Task: estimate the PET-MAD-S 1.6 (machine-learned potential) result for Hf incorporated on the La sublattice (Hf(La)) in NaCl-type lanthanum monotelluride (1 out of 16).
Answer: substitution energy 3.35 eV

Q: What does rigid-ion Morse (force field) give for SnGe2SiO8 in Pm?
A: The average volume per atom is 9.7 Å^3/atom.

Q: What does PBEsol give for N3Ti2Zr in Immm?
A: The D(E) averaged from about 0.2 eV below to about 0.2 eV above EF is 0.418 states/eV per atom.

Task: estimate the HSE06+D3(BJ)-ATM result for Mg2O3Zn in P-3m1.
Answer: theoretical E_gap 4.94 eV